Si(111) with every top Si atom bearing a single F, etch step (*Si)3Si• + C2F6(g) → (*Si)3SiF + CF3(CF2)(g) (the dangling bond taking F from C2F6), surface area of 1.15 nm² per cell / r²SCAN+rVV10 (remark: not checked against measurements) / adsorption energy of the unreacted molecule (negative = exothermic): -0.26 eV / overall reaction energy, separated reactants to separated products: -0.40 eV / E(adsorbed products) − E(separated reactants): -0.60 eV / energy of the desorbed gaseous product relative to its adsorbed state: 0.20 eV
α-cristobalite SiO2(101) with 4.9 single silanols per nm², etch step (*CH2)2(*O)SiF + HF(g) → (*CH2)2SiF2 + *OH (HF breaking the Si-O back bond; CH2 in place of two of the site's O neighbours), 1.63 nm² cell / rev-vdW-DF2//r²SCAN+rVV10 (remark: not checked against measurements) / adsorption energy of the pre-reaction complex (negative if exothermic): -0.64 eV / ΔE_rxn from isolated reactants to product: -0.12 eV